Compound  Symmetry  Case  Method  Remark  Result  expt.
ordered Mg0.2Cd0.4Hg0.4S  R3m  -  DFT-PBEsol  -  Debye temperature from elastic constants 202.3 K  -
GaIn3BAs5  Cm  -  MACE-MPA-0 (machine-learned potential)  -  bulk modulus K 59 GPa  -
ordered CaLaAl0.5Ga1.5Si2  Cm  -  DFT-PBEsol  -  polycrystalline longitudinal sound velocity 5.434 km/s; isotropic aggregate V_S 3.325 km/s; Debye temperature from elastic constants 393.4 K  -
FeCo4Zn3  P4/mmm  -  DFT (r2SCAN)  -  electronic density of states near the Fermi level (within about 0.2 eV) 0.689 states/eV per atom; spin polarization near the Fermi level -52.89 %; maximum site-projected spin moment 3.005 Bohr magnetons  -
SrNiF6  R-3m  -4.5% biaxial strain in the (11-20) plane  r2SCAN+rVV10  -  computed smallest direct gap 2.228 eV  -
NH4Cl  P-43m  -  DFT (r2SCAN)  -  average high-frequency dielectric constant 2.720; static refractive index n(0) averaged over directions 1.649; n_e − n_o 0.000  NH4Cl (CsCl type, Pm-3m): electronic permittivity 2.62; NH4Cl (solid, Pm-3m): refractive index 1.6422 (single crystal, at 589 nm, prism)
CdAgCl3  P-31m  -  DFT-PBEsol  -  E_f -0.85 eV/atom  -
MgHfCu2  P4/mmm  -  DFT-PBEsol  -  electronic density of states near the Fermi level (within about 0.2 eV) 0.656 states/eV per atom; average v_F 4.487 10⁵ m/s; VRH shear modulus G 36.04 GPa; isotropic Young's modulus in the Voigt–Reuss–Hill (VRH) scheme 95.26 GPa; single-crystal elastic constant C11 101.3 GPa; single-crystal elastic constant C12 79.45 GPa  -
MgCd2S3  P3m1  (0001) in-plane biaxial strain of -2%  DFT (r2SCAN)  -  lattice strain Δd/d_0 of the (0001) planes 1.874 %  -
MnGaSn  I4mm  at the lattice parameters of MnAlSn  hybrid DFT (HSE06)  -  lowest optical phonon frequency at Γ (imaginary shown as negative) 148.7 1/cm  -
Ba4Tl3InP4  Cm  -  hybrid DFT (HSE06)  doubtful: it includes the strain energy of another functional's geometry  E_f -0.75 eV/atom  -
TiWC  P31m  -  DFT-PBEsol  -  single-crystal elastic constant C33 460.0 GPa; single-crystal elastic constant C44 143.9 GPa; ν_VRH 0.282; polycrystalline longitudinal sound velocity 6.481 km/s; isotropic aggregate V_S 3.569 km/s; Debye temperature from elastic constants 513.1 K  -